First-principles data

We ran HSE06 on P substituting for S in Ti3AgS6 (P-31c) (1 in 24) and found that its density of states within about 0.4 eV of the Fermi level is 0.280 states/eV per atom.

When a neutral Au vacancy (next to 3 Ca, 1 Ga and 5 Mg) in Ca2Mg3Au2Ga (Cm) (48-atom cell) is calculated with r2SCAN, the density of states within about 0.4 eV of the Fermi level is 0.464 states/eV per atom.

We ran PBEsol on a neutral Fe-on-Co antisite (site 2 of 2) in Fe5Co3 (P4/mmm) (32-atom cell) and found that its density of states within about 0.4 eV of the Fermi level is 0.684 states/eV per atom, its spin polarisation near the Fermi level is -23.01 %, its net spin moment of the cell is 73.02 μB and its largest spin moment on one atom is 2.704 μB.

When a neutral H interstitial in Nb7Rh (R-3m) (32-atom cell) is calculated with PBEsol, the density of states within about 0.4 eV of the Fermi level is 0.816 states/eV per atom.

We ran GAM on Hf7NbRh2Zn2 (P4mm) (middle pair) and found that its density of states within about 0.4 eV of the Fermi level is 0.666 states/eV per atom.

When a neutral Mg vacancy defect (Vac_Mg) in La3 Mg1 O1 (#221) (supercell size: 40 atoms) is calculated with r2SCAN, the density of states within about 0.4 eV of the Fermi level is 0.888 states/eV per atom.

We ran HSE06 on neutral interstitial H (H_i) in C1 Ge9 (#8) (supercell size: 30 atoms) and found that its density of states within about 0.4 eV of the Fermi level is 0.098 states/eV per atom.

We ran rVV10 on Mo1 Se4 V1 (#51) and found that its density of states within about 0.4 eV of the Fermi level is 0.567 states/eV per atom, its spin polarisation near the Fermi level is -12.38 % and its largest spin moment on one atom is 0.511 μB.

When substitutional Br on the Te site (Br_Te) (site 2 of 3) in Pd2 Pt1 Te6 (#164) (1-in-24 replacement) is calculated with r2SCAN, the density of states within about 0.4 eV of the Fermi level is 0.438 states/eV per atom.

We ran r2SCAN on In1 N2 Zr3 (#194) and found that its density of states within about 0.4 eV of the Fermi level is 0.470 states/eV per atom.

We ran LDA on a neutral Y vacancy defect (Vac_Y) (next to 1 Ga, 3 Se and 2 Te) in Ga1 Se2 Te1 Y4 (#10) (supercell size: 32 atoms) and found that its density of states within about 0.4 eV of the Fermi level is 0.392 states/eV per atom.

We ran PBEsol on Ba1 Ca2 Pt1 Sr1 (#10) and found that its density of states within about 0.4 eV of the Fermi level is 0.820 states/eV per atom.

When Pt3 Se7 Te1 Ti1 (#8) is calculated with r2SCAN+D3(BJ), the density of states within about 0.4 eV of the Fermi level is 0.185 states/eV per atom.

When TiPtSO3 (Cm) is calculated with PBEsol, the density of states within about 0.4 eV of the Fermi level is 0.302 states/eV per atom.

We ran PBEsol on substitutional W on the Ti site (W_Ti) in Au2 Ti1 (#139) (1-in-9 replacement) and found that its density of states within about 0.4 eV of the Fermi level is 0.725 states/eV per atom, its spin polarisation near the Fermi level is 15.05 %, its net spin moment of the cell is 2.258 μB and its largest spin moment on one atom is 0.389 μB.

When S3 Sn1 Te1 V1 (#156) is calculated with r2SCAN+D3(BJ), the density of states within about 0.4 eV of the Fermi level is 0.332 states/eV per atom, the spin polarisation near the Fermi level is 73.92 % and the largest spin moment on one atom is 1.433 μB.